Simulation summary

crystal; symmetry; system; functional; remark; result
hafnium zirconium nitride (Hf3ZrN2); Amm2, no. 38; -; DFT-PBE; -; longest Hf bond length in the first coordination shell 2.251 angstrom
Ba2SbVO6; P4/mmm, no. 123; ferromagnetic order; LAK; doubtful: it includes the strain energy of another functional's geometry; formation energy -2.61 eV atom⁻¹